Task: estimate the DFT-r2SCAN result for interstitial N paired with Al substituting for Ru in hexagonal ruthenium (Ru) (P63/mmc) (periodic simulation cell of 96 sites).
Answer: Al-N distance (in the most stable configuration found) 1.99 Å

Q: What does B3LYP-D4/C-PCM give for the second transition state (TS2) on the pathway in which HF2⁻ attacks AlCl2(H2O)-NHAl(OH)2(H2O) (a cluster representing AlN) in water and breaks its Al–N bond (3 further explicit waters, etchant at 1 mol/L, a path on which the metal first binds the new group; at this point: Al-F forms and 2 H transfers)?
A: The Al-N distance (bond to the leaving group) is 1.891 Å, the magnitude of the imaginary frequency is 107 cm-1, the Al-F distance (forming bond) is 2.599 Å and the angle between the forming bond and the bond to the leaving group is 76 degrees.

Q: What does B3LYP-D4/C-PCM give for TS2 (Al–N bond cleavage, AlN model cluster AlF2(H2O)-NHAl(OH)2(H2O), aqueous HF + H3O⁺ etchant) (3 further explicit waters, etchant at 1 mol/L, its parts already together, a path on which the metal first binds the new group; at this point: Al-N breaks)?
A: The Al-N distance (bond to the leaving group) is 3.315 Å and the magnitude of the imaginary frequency is 60 cm-1.